With PBEsol on HSE06 geometries, we obtain for interstitial H (charge +1; 6.7 Å into the amorphous SiO2 from the interface; nearest its centre are H at 0.0 Å, O at 1.0 Å and O at 2.3 Å) in a stack of monoclinic HfO2(001) on amorphous SiO2 (remark: atoms' shifts narrowly missed their lab check; one small model of the interface) an initial-state O 1s binding energy shift due to the defect, for a single atom 3.7 Å from the defect centre of 0.65 eV.
Calculations on a Si dangling bond (backed by three O) with B in place of the Si (charge 0; 3.3 Å into the amorphous SiO2 from the interface; nearest its centre are B at 0.0 Å, O at 1.4 Å and O at 1.4 Å) in a stack of SiO2/Si(001) with PBEsol on HSE06 geometries (remark: atoms' shifts narrowly missed their lab check; one small model of the interface) yield a defect-induced ΔEB(O 1s) (initial state, averaged over 2 atoms 1.4 Å from the defect center, lower of 2 distinct values there) of 0.15 eV, a defect-induced O 1s XPS binding energy shift in the initial-state approximation for the one atom of the higher-valued of 2 types located 1.4 Å from the center of the defect of 0.19 eV, an initial-state Si 2p binding energy shift due to the defect, for a single atom 2.7 Å from the defect centre of 0.09 eV, an initial-state contribution to the defect-induced Si 2p binding-energy shift ΔEB, averaged over 2 atoms at a distance of 2.8 Å from the defect center of 0.11 eV, an initial-state O 1s binding energy shift due to the defect, for a single atom 3.0 Å from the defect centre of 0.02 eV and an initial-state contribution to the defect-induced O 1s binding-energy shift ΔEB, averaged over 2 atoms at a distance of 3.3 Å from the defect center of 0.04 eV.
With PBEsol on HSE06 geometries, we obtain for interstitial H (charge +1; 1.1 Å into the amorphous Al2O3 from the interface; nearest its centre are H at 0.0 Å, O at 1.0 Å and O at 1.9 Å) in a stack of amorphous InGaZn4O7 with an amorphous Al2O3 overlayer (remark: atoms' shifts narrowly missed their lab check; one small model of the interface) an initial-state O 1s binding energy shift due to the defect, for a single atom 1.0 Å from the defect centre of 2.63 eV, an initial-state O 1s binding energy shift due to the defect, for a single atom 1.9 Å from the defect centre of 0.74 eV, an initial-state Al 2p binding energy shift due to the defect, for a single atom 2.4 Å from the defect centre of 0.62 eV, an initial-state O 1s binding energy shift due to the defect, for a single atom 2.5 Å from the defect centre of 0.38 eV, an initial-state Al 2p binding energy shift due to the defect, for a single atom 2.5 Å from the defect centre of 0.45 eV and a defect-induced ΔEB(Al 2p) (initial state, one atom 2.6 Å from the defect center, lower of 2 distinct values there) of 0.67 eV.